Simulation summary

r²SCAN+rVV10 with HSE06 band edges predicts that P vacancy in CuAlP2Se6 in R3 (site 3a at 0 0 0.78) has a no. of unpaired e⁻ (charge +1) of 0.00, a no. of unpaired e⁻ (charge 0) of 3, a no. of unpaired e⁻ (charge -1) of 2, a no. of unpaired e⁻ (charge -2) of 1 and a no. of unpaired e⁻ (charge -3) of 0.00.
DFT-HSE06 predicts that a (0001)-oriented surface of Ga4HgP4Se in R3m, #160 (outermost layer a half-occupied layer of Hg, subsurface P, from the bulk band edges) has an electron affinity χ of 2.79 eV.
r²SCAN+rVV10 with HSE06 band edges gives Nb on Sn's site in Cd2Sn2SbP3 in C2 a zero-phonon transition energy for hole capture by the q = 0 defect of 0.42 eV, a relaxation energy E_rel (hole capture, initial charge 0) of 0.08 eV, a peak emission energy E_em for hole capture at charge 0 (if radiative) of 0.33 eV and a spectral width of the emission at T = 300 K (h⁺ capture, initial q = 0) of 0.15 eV.
DFT-r2SCAN predicts that a (20-1)-oriented surface of Cu2S3Sr2 in C2/m, #12 (outermost layer Cu, subsurface S, from the bulk band edges) has an E_vac − E_VBM of 4.33 eV.